| compound | space group | functional | plasma frequency [eV] | rms Fermi velocity [×10⁵ m/s] | resistivity times mean free path [×10⁻¹⁶ Ω m²] | lowest plasma frequency [eV] | highest plasma frequency [eV] | resistivity times mean free path along best axis [×10⁻¹⁶ Ω m²] |
|---|---|---|---|---|---|---|---|---|
| trigonal AlMn<sub>8</sub>W<sub>3</sub> | P3m1 | DFT (r2SCAN) | 1.47 | 1.18 | 28.6 | 1.30 | 1.56 | 25.8 |
| orthorhombic BiRh<sub>5</sub>Mg<sub>6</sub> | Immm | DFT (r2SCAN) | 4.19 | 5.93 | 18.5 | 3.49 | 5.20 | 11.8 |
| tetragonal CoFe<sub>3</sub> | I4/mmm | DFT (r2SCAN) | 5.72 | 6.35 | 11.4 | 5.68 | 5.81 | 11.3 |
| tetragonal Cu<sub>2</sub>La | I4<sub>1</sub>/amd | DFT (r2SCAN) | 3.93 | 4.38 | 15.1 | 3.92 | 3.94 | 13.4 |
| Ti2GeSi3 | Pmmn | DFT (r2SCAN) | 2.92 | 4.60 | 27.7 | 1.94 | 3.47 | 20.5 |
| tetragonal Ir<sub>5</sub>MoNb<sub>4</sub> | P4/mmm | DFT (r2SCAN) | 7.35 | 6.43 | 6.34 | 6.60 | 7.70 | 5.56 |
| monoclinic Au<sub>3</sub>Ag<sub>2</sub>Ge | P2<sub>1</sub>/m | DFT (r2SCAN) | 5.31 | 8.97 | 16.6 | 4.39 | 6.15 | 12.9 |
| trigonal ZnPt<sub>2</sub>Sc<sub>3</sub> | P-3m1 | DFT (r2SCAN) | 4.08 | 4.53 | 14.2 | 3.71 | 4.25 | 13.2 |